Computed values

Compound; Space group; System; Method; Remark; Result
Fe₃RuNi₈; #12; -; MACE-MPA-0 (machine-learned potential); -; lowest q = 0 optical phonon frequency ν_opt (minus sign if imaginary) 115.7 1/cm
CuAl₈; #139; -1% biaxial strain in the (001) plane; mTASK; -; calculated band-gap energy 0.00 eV
Ag₇AuGa₂Sb; #8; -; rMS-RPBEl; -; D(E) averaged from about 0.4 eV below to about 0.4 eV above E_F 0.306 states/eV per atom
Mg₂Pd₂Ga; #71; -; WC; doubtful: it includes the strain energy of another functional's geometry; formation energy from the elements -0.63 eV/atom
NiZnAs; #129; -; r²SCAN; -; "density ρ 7.686 g/cm³; mean nearest-neighbour (NN) spacing 2.450 Å; lattice constant a 3.941 Å; unit cell dimension c 5.535 Å; shortest interatomic distance involving Ni 2.438 Å"
CrPd₂Ag; #123; at 16 GPa; LDA; -; calculated band-gap energy 0.00 eV
ScZrTaO6; P42nm; +1.5% shear strain between [001] and [110]; MACE-MPA-0 (machine-learned potential); -; "strain energy 0.762 meV/atom; shearing stress (τ) 1.296 GPa"
CaCoGe; Pnma; at 6 GPa; AM05; -; "D(E) averaged from about 0.4 eV below to about 0.4 eV above E_F 0.720 states/eV per atom; relative enthalpy ΔH vs. the P4/nmm polymorph 30.42 meV/atom"
CoFe₃N₄; #7; -; PBEsol; -; D(E) averaged from about 0.4 eV below to about 0.4 eV above E_F 0.595 states/eV per atom
ordered RbTe₀.₇₅Se₀.₂₅; #6; -; HSE06; -; "threshold energy for strong absorption (10 per micrometer) 2.376 eV; reflectance at 589 nm 20.84 %; real part of the complex refractive index at 589 nm 2.680; k at 589 nm 0.021; real part of the complex refractive index at 193 nm 1.913; k at 193 nm 1.427"
FePdMn₂N; #123; -; PBEsol+SOC; -; "D(E) averaged from about 0.2 eV below to about 0.2 eV above E_F 1.049 states/eV per atom; largest single-site spin moment (m_max) 2.751 μB; magnitude of the largest atomic orbital magnetic moment 0.049 μB"
C₄Cl₄S₃; #2; -; HLE17; doubtful; average electron effective mass 3.84 m_0
Cd3MnS3Se; Amm2; -; r²SCAN; -; average electron effective mass 0.14 m_0
ordered Zr₀.₇₅Ti₀.₂₅Se₂; #65; -; GFN1-xTB (tight binding); -; mean atomic volume 24.4 Å^3/atom
CoNi₃PbGe; #156; -; r²SCAN; -; "D(E) averaged from about 0.2 eV below to about 0.2 eV above E_F 0.611 states/eV per atom; spin polarisation in the vicinity of the Fermi level -15.37 %; largest single-site spin moment (m_max) 0.774 μB"
FeIrPdGa; F-43m; -; SevenNet-0 (machine-learned potential); -; mean atomic volume 14.2 Å^3/atom
AlScPt2Ga2; P-3m1; on the lattice of MgScPt2Ga2; HSEsol; -; D(E) averaged from about 0.2 eV below to about 0.2 eV above E_F 0.320 states/eV per atom
Au₅Bi; #10; -; HSE06; doubtful: it relaxed to a cell whose proportions differ from the given one's by over 8%; lowest q = 0 optical phonon frequency ν_opt (minus sign if imaginary) 33.03 1/cm
FeCo2Ir2ZnGa2; Imma; -; HSE06; -; calculated band-gap energy 0.00 eV
LiZnAs; #186; -; WC; -; formation energy from the elements -0.49 eV/atom
RuCo; #51; -; r²SCAN; -; "D(E) averaged from about 0.2 eV below to about 0.2 eV above E_F 1.048 states/eV per atom; ⟨v_F⟩ 3.338 10⁵ m/s; spin polarisation in the vicinity of the Fermi level 1.59 %; largest single-site spin moment (m_max) 1.422 μB"
GdAlH₆; #166; on the lattice of PrAlH6; r²SCAN; -; net magnetic moment μ 0.88 μB per atom
Pd3CoPtNi5; Pm; -; r²SCAN; -; net magnetic moment μ 0.73 μB per atom
Mo₄Ir₂PtAg; #25; -; r²SCAN; -; formation energy from the elements -0.11 eV/atom